First-principles data

* CeTeI (Pmmn): r2SCAN+rVV10 shifted to the HSE06 gap calculated offset of the absorption onset above the band gap 0.60 eV, photon energy hν at the 10 per micron onset of direct absorption 3.83 eV, 589 nm absorption coefficient due to k-conserving transitions 0.00 per μm, photovoltaic efficiency limit of a 0.5 μm film from direct optical transitions 4.1 %
* orthorhombic V2Mn (Cmcm, no. 63): r2SCAN mean Bader atomic volume of vanadium 11.6 Å^3, mean Bader atomic volume of manganese 14.6 Å^3